1T-titanium diselenide, under biaxial strain of +1.6% in the (0001) plane by DFT (LDA) (remark: without LO-TO splitting) -> highest zone-center phonon 295 cm⁻¹
cubic CaFeH₆Mg [F-43m] by DFT-PBEsol (remark: without LO-TO splitting) -> highest zone-center phonon 1812 cm⁻¹
tetragonal As₂GaIn₂Sb [I-4m2] by PET-MAD-S 1.6+D3(BJ) (machine-learned potential) (remark: without LO-TO splitting) -> highest zone-center phonon 240 cm⁻¹
V3Sb7 [Im-3m] by SevenNet-0 (machine-learned potential) (remark: without LO-TO splitting) -> highest zone-center phonon 152 cm⁻¹